Calculated properties

* hexagonal molybdenum disilicide, gallium atom occupying a silicon lattice site (Ga(Si)), at the allowed chemical potentials that minimize its formation energy: r²SCAN with HSE06 band edges (remark: Its formation energy is below zero at every Fermi level, so either the crystal takes up this defect in bulk, or a competing phase that would limit it isn't listed) formation energy in the 0 charge state with the Fermi level at the valence band maximum -0.20 eV, formation energy in the -1 charge state with the Fermi level at the valence band maximum -0.19 eV
* Cd2Sn2SbP3 (space group C2), P vacancy, site 2b at 0 0.77 0.5, in the growth that favours it most: r²SCAN+rVV10 with HSE06 band edges (remark: further charges may be stable) formation energy in the 0 charge state with the Fermi level at the valence band maximum 1.06 eV, formation energy in the -1 charge state with the Fermi level at the valence band maximum 1.15 eV